According to HSE06 ΔSCF on r2SCAN+rVV10 geometries, a surface Ga atom (bonded to 3 N, and to C of the adsorbate; 0.1 Å above the adsorbate-free surface's top heavy atom) beside intact adsorbed AlMe3 on pristine GaN (10-10) facet (surface coverage 1.01 nm⁻²) (remark: its lab check passed, but had no case like this; partly dissociated, with a bond stretched by over 18%; at best metastable, as a reacted form is lower) has a Ga 2p3/2 CLS relative to the substrate component of -0.23 eV.

According to PBEsol on HSE06 geometries, substitutional Ta on the Hf site (Ta_Hf) in ordered Hf0.5Zr0.5O2 (space group Pc, monoclinic) (polar orthorhombic phase, Hf and Zr in alternate (001) planes, charge -1, spin 1, about C1 symmetry, nucleus: Hf with 7 O at 2.05 to 2.22 Å, 3.48 Å from the atom with the most spin) (remark: hardly checked against measurements for such a metal; the isotropic part lacks core polarization) has an A_iso(¹⁷⁷Hf) of 11.1 MHz and a dipolar ¹⁷⁷Hf hyperfine coupling constant T (A∥ = a_iso + 2T) of -0.33 MHz.

At the r2SCAN+rVV10 level, the reaction H* + H* → H2(g) (recombinative desorption) at two bonded surface atoms (Ga-H and As-H) on otherwise clean GaAs(110), strained by −3.0% in its plane (1.27 nm² cell) (remark: this method missed its lab check on barriers; a higher saddle may lie on the way) shows an activation energy barrier (Ea) of 1.33 eV and an Eb,rev referenced to the adsorbed products of 1.28 eV.

At the rev-vdW-DF2 level, the reaction Al(CH3)2Cl* → Al(CH3)Cl* + CH3* on Al/Sc-terminated Al3Sc(111) precovered with 2.5 Me-amd per nm² (2.03 nm² cell, Me-amd: N,N'-dimethylacetamidinate) (remark: this method missed its lab check on clean surfaces' barriers; the layer rearranges into a higher form than its reference, and a lower one may exist; it binds differently on the clean surface; the clean surface's cell may differ in width) shows a ΔEa,app (covered − clean), with gas-phase reference states of 0.50 eV.

According to rev-vdW-DF2//r2SCAN+rVV10, the reaction GeH3SiH3(g) → GeH2SiH3* + H* (dissociative adsorption) at neighbouring atoms of two dimers in one row (bare Si and bare Si) on clean Si(001)-(2×1) surface (in-plane supercell area of 2.36 nm²) (remark: not checked against measurements) has an energy change on reactant adsorption (adsorbed minus separated) of -0.71 eV, an E_rxn of the product vs. separated reactants of -2.15 eV and a reaction energy from the separated reactants to the product, at the best site found of -2.19 eV.

According to r²SCAN, an interstitially incorporated O2 molecule in amorphous indium-gallium oxide (In:Ga molar ratio of 2:1) (charge -1, as a superoxide ion, with O bonded to In at 2.26 Å, In at 2.38 Å, and O bonded to In at 2.41 Å, In at 2.42 Å) (remark: a learned potential made the glass) has an O–O bond distance of 1.316 angstrom, a harmonic frequency of the defect's highest localized mode with the host clamped of 1184 1/cm and a mean atoms-in-molecules (AIM) charge of that oxygen of -0.41 e.

At the PBE0-D3(BJ) on r2SCAN+rVV10 geometries level, the reaction Si-C + HBr → Si-Br + H-C of one molecule with one Si-C bond in a-SiOC (9 at.% C, H-free, Si42C10O64 supercell) (for the bond with the lowest-energy transition state found) (remark: barely checked against measurements; the glass is a bond-switching model; probably about 0.2 eV too low, to judge by coupled cluster on molecules; the molecule may have easier ways to react) shows an E_act with respect to the molecule's most favorable state next to the bond of 1.39 eV.

At the rev-vdW-DF2 on r2SCAN+rVV10 geometries level, one Ar atom in amorphous TiSi2O6 (remark: not checked against measurements; a learned potential made the glass; in some cells counted from a lower form of the glass) shows a migration barrier from the lowest-energy site to the highest saddle point on the most favorable path through the glass, median across 5 simulation cells of 1.60 eV.

According to HISS, Te on O's site in alpha-Al2O3 (space group R-3c) (net spin 1 μB at charge +3 and 0 μB at charge +2, in a metastable form at charge +2) (remark: one charge is never the lowest (negative U); such barriers missed their lab check, and real ones can be far lower) has a nonradiative electron capture barrier in the Marcus approximation, charge state +3 before capture of 1.94 eV and a Marcus barrier height for hole trapping at the defect with charge +2 of 0.97 eV.

According to r²SCAN, one Ge interstitial in organosilicate glass (SiCOH) with one CH3 per Si (defect charge +2, energetically preferred site of each cell, arithmetic mean over cells) (remark: this method missed its lab check; the glass is a bond-switching model) has a nearest-neighbor distance of Ge of 1.88 angstrom.

According to ωB97M-V/C-PCM//B3LYP-D4, the aqueous cleavage of the Si-F bond of Si(OH)3-F by acid hydrolysis with H3O⁺ (4 further explicit waters, etchant at 1 mol/L, associative path) (remark: this method missed its lab check; probably too high, as the hydronium must stay beside the bond) has a relative Gibbs energy of the pre-reactive complex (25 °C, separated reactants as zero) of 26.3 kJ/mol, a G_rel of the 1st TS (forming Si–O bond, 25 °C, zero at separated reactants) of 49.9 kJ/mol, a G(adduct intermediate) − G(separated reactants) at 25 °C of 49.5 kJ/mol, a Gibbs free energy of TS2 (Si–F bond cleavage with 3 H transfers) relative to the separated reactants at 25 °C of 104.0 kJ/mol and a relative Gibbs energy of the post-reaction complex (25 °C, separated reactants as zero) of 59.9 kJ/mol.

According to HSE, Pb on Si's site in β-Si3N4 (space group P63/m) (charge -1, spin 1/2, about Cs symmetry, nucleus: Pb with 4 N at 2.12 to 2.15 Å, part of the defect and with the most spin) (remark: this charge is never the stable one) has a net spin within the atom's Voronoi cell of 0.293 electrons, an atomic s spin population ρs (PAW sphere) of 0.261 electrons, a spin-up minus spin-down p occupation in the atom's PAW sphere of -0.022 electrons and a d-projected spin magnetization within the atom's PAW sphere of 0.003 electrons.